First-principles data

According to DFT-HSE06, an oxygen vacancy in a stack of a-HfO2 between two TiN(001) electrodes (within the amorphous HfO2 layer, d = 7.2 Å from the electrode's outermost plane, interface 2, 3 Hf neighbours, 8.6×10¹³ cm^-2) (remark: one site in one model; only metastable here; another charge is nearly as low) has a charge state at the electrode's Fermi level of 0.00 e, a number of Bader electrons that the electrode gains from the defect of 0.05 and a shortest distance across the vacancy, Hf-Hf of 3.09 Å.
According to ωB97M-V//ωB97X-D3(BJ), the dissociation of an isolated InCl2(PH3) molecule into InCl(PH3) and Cl⁻ upon capture of a free electron (remark: not checked against measurements) has a thermochemical threshold energy at 0 K of -1.46 eV.
According to transition-state theory on HSE06-D3(BJ)//r²SCAN+rVV10 with a CCSD(T) cluster correction, the reaction SnCl2(g) + H* → SnHCl2* (insertion in a surface bond) at a surface Si atom on H:Si(001)-2×1 (in-plane supercell area of 2.36 nm²) (remark: not checked against measurements) has a log10 of the rate constant of crossing the barrier in s⁻¹ (from the adsorbed state, 800 °C) of 5.5 and a log10 of the rate constant of crossing the barrier in s⁻¹ (from the adsorbed state, 1000 °C) of 6.7.
According to RPBE//r²SCAN+rVV10, the removal of one surface atom as H2O(g) on siloxane-bridged α-quartz SiO2(0001) with 4.9 HBr/nm² adsorbed on the bare surface (surface area of 1.44 nm² per cell) (remark: not checked against measurements; a rebuilt layer, which a real surface needn't reach; an upper bound) has a removal energy (at the easiest site found, with any ligands taken from the surface) of 0.27 eV.
At the HSE06 on r²SCAN+rVV10 geometries level, t-Hf0.5Zr0.5O2:Sc (P42/nmc) with 6.25% Sc on the cation sublattice and 1.56% charge-compensating V_O on the O sublattice (epitaxially strained to the (001) plane of the polar phase at -1% biaxial strain, in its own lowest-energy orientation, single Hf15Zr15Sc2O63 SQS) (remark: not checked against measurements) shows a calculated band gap (counting any defect levels) of 5.63 eV.
According to r²SCAN with HSE06 band edges + a polaron self-interaction correction, a Mg dopant on a Hf site (Mg(Hf)) in HZO (HfZrO4) (Cmmm) (remark: such peaks were too low in GaN) has an emission peak if radiative (electron capture at charge -1) of 2.88 eV.
According to RPBE + transition-state theory with r²SCAN vibrations, an adsorbed Al atom on Al/Ni-terminated NiAl(110) (CsCl structure) (non-reconstructed surface) (remark: the same calculation in r2SCAN missed its lab check on pure metals' adatoms) has a log10 of the defect's own diffusion coefficient in cm²/s at 300 °C (along [001]) of -4.4, a log10 of the surface mass-transport diffusivity δD in cm³/s at 100 °C (along [001], stoichiometric crystal) of -28.5, a log10 of the surface mass-transport diffusivity δD in cm³/s at 300 °C (along [001], stoichiometric crystal) of -21.6 and a log10 of the surface mass-transport diffusivity δD in cm³/s at 400 °C (along [001], stoichiometric crystal) of -19.7.
At the HSE06 on r²SCAN geometries level, an O atom (bonded to 2 In, 1 Ga and 1 Zn; 2.74 Å from the defect) at an O vacancy holding one H (charge +1; as H on metal; the missing O was bonded to 1 In and 3 Zn; nearest metals Zn at 1.9 Å, In at 1.9 Å, Zn at 2.0 Å, Zn at 3.1 Å and Zn at 3.2 Å) in underdense amorphous InGaZnO4 of density 4.75 g/cm³ (remark: such values missed their lab check; a learned potential made the glass) shows a quadrupole coupling C_Q of ¹⁷O of 3.66 MHz.
At the RPBE//rev-vdW-DF2 level, Co(0001) with adsorbed CH3N(C)CH2CNCH3 (remark: the same calculation in rev-vdW-DF2 missed its lab check) shows a formation energy (against CH4(g), NH3(g) and H2(g)) of 7.61 eV.
According to RPBE//rev-vdW-DF2, CNH2(ads) → NH2(ads) + C(ads) on Al-terminated RuAl(100) (remark: not checked against measurements) has a reaction energy (each species adsorbed separately) of -0.93 eV.
At the RPBE//rev-vdW-DF2 level, N2H4 adsorbed on Ru(0001) precovered with 1.9 (EtCp) per nm² (1.59 nm² cell) (remark: the same calculation in rev-vdW-DF2 missed its lab check on clean surfaces; the clean surface's cell may differ in width) shows a change in adsorption energy from the clean surface (positive if weaker) of 0.93 eV.
At the PBE0-D3(BJ)//ωB97X-D3(BJ) level, the gas-phase dissociation AlCl(OH)2 → Al(OH)2 + Cl (remark: not checked against measurements) shows a bond dissociation energy at 0 K of 4.96 eV.
According to r²SCAN+rVV10 with HSE06 band edges, a Si dopant on an O site (Si(O)) in α-tin monoxide (remark: a further charge may be stable; this method missed its lab check) has an only stable charge of 0.00 e.
According to DFT-r2SCAN, a substitutional C dopant (C(Ge)) in germanium (Ge) (charge-neutral) has a distance from C to Ge (the 4 nearest Ge) of 2.11 Å and a stretching force constant between C and Ge (the 4 nearest Ge) of 4.8 eV/Å².
At the r²SCAN+rVV10 level, a top Zn atom (originally bonded to 5 F) carrying 2 Cl (the surface has 2 F fewer) on (110) surface of ZnF2 (surface area of 1.65 nm² per cell) (remark: a state may be metastable) shows a Bader charge of the Zn atom of 1.42 e, a total Bader charge of the ligands of -1.17 e, an outward displacement of the Zn atom of 0.10 Å, a length of the Zn atom's shortest bond to the surface of 2.00 Å and a number of the Zn atom's remaining bonds to the surface of 4.
According to r²SCAN+rVV10, the band of the bend of OH bonded to three Al (the higher in wavenumber of 2 such; 7 modes per cell) on hydroxyl-covered α-Al2O3(0001) with terminal OH at 5.1/nm² and bridge-bonded OH at 5.1/nm² (in-plane cell area of 1.4 nm²) (remark: not checked against measurements) has an infrared intensity (per cell, field normal to the surface) of 210 km/mol.